{"formula": "orthorhombic TaNb3P4", "sg": "Imm2", "xc": "PBEsol", "calculated band gap E_g [eV]": 0.0}
{"formula": "tetragonal Hf4N3", "sg": "I4/mmm", "case": "-0.75% [001] uniaxial strain", "xc": "PET-OMat-S (machine-learned potential)", "mean atomic volume [Å3/atom]": 13}
{"formula": "MgCdS2", "sg": "P3m1", "xc": "PBEsol", "mean atomic volume [Å3/atom]": 24}
{"formula": "SnGeO2", "sg": "R-3m", "xc": "PBE", "mean atomic volume [Å3/atom]": 15}
{"formula": "monoclinic Hf2TiN3", "sg": "C2/m", "xc": "PBEsol", "mean atomic volume [Å3/atom]": 11}
{"formula": "NbWMo2", "sg": "Pm", "case": "-1% biaxial strain in the (001) plane", "xc": "PET-OMAD-S (machine-learned potential)", "E_strained − E_unstrained [meV atom⁻¹]": 3.276, "mean in-plane normal stress in the tension-positive convention [GPa]": -3.310}
{"formula": "antimony", "case": "ultrathin sheet, ε_biax = -1% in plane", "xc": "LDA", "vacuum work function [eV]": 4.0}
{"formula": "PtAgCuNi", "sg": "Pmmm", "xc": "SevenNet-l3i5 (machine-learned potential)", "remark": "without LO-TO splitting", "highest optical phonon frequency at Γ [cm⁻¹]": 233}
{"formula": "monoclinic WMoO6", "sg": "P21/m", "case": "+2% biaxial strain parallel to (001)", "xc": "r2SCAN+rVV10", "mean atomic volume [Å3/atom]": 12}
{"formula": "tetragonal Ca2ZnAs2", "sg": "I4/mmm", "xc": "PBEsol", "ΔE_f [eV/atom]": -0.8}
{"formula": "orthorhombic Au4CuIn2Sn", "sg": "Pmm2", "xc": "r2SCAN", "longest In–neighbour distance in the first coordination sphere [angstrom]": 3.577}
{"formula": "orthorhombic ScTaV2Re2", "sg": "Imm2", "xc": "PBEsol", "mean density of states in a window of roughly ±0.2 eV centred on E_F [states/eV per atom]": 0.455}